Calculated properties

* La<sub>2</sub>CoAlO<sub>6</sub> (11-20) surface (space group R-3, #148), 8.0 Å film: HISS calculated band-gap energy 4.0 eV
* gallium orthoniobate (110) surface (space group I4<sub>1</sub>md, #109), 9.3 Å film: HSEsol calculated band-gap energy 4.1 eV
* La<sub>2</sub>AuCu, film with its surfaces parallel to the (110) planes, about 8 Å thick (on the ordered crystal's own axes): N12-SX calculated band-gap energy 0.0 eV
* Cu<sub>4</sub>CdHgSn<sub>2</sub>Te<sub>8</sub> (space group Amm2, #38): DFT-HSE06 calculated band-gap energy 0.4 eV
* Cu2HfP2 (space group C2/m): vdW-DF3-opt2 calculated band-gap energy 0.0 eV
* MgNbOsGa (space group F-43m, #216): DFT-r2SCAN calculated band-gap energy 0.6 eV
* CdAlCl<sub>4</sub> (space group P-1, #2), 2D form, 2 layers: sX-LDA calculated band-gap energy 3.4 eV
* copper(II) tungstate (001) surface (space group P2<sub>1</sub>/c, #14), 5.3 Å film: DFT-r2SCAN (remark: not the ground state) calculated band-gap energy 1.2 eV; vs expt.: bulk CuWO4 (P-1): band gap = 2.3 eV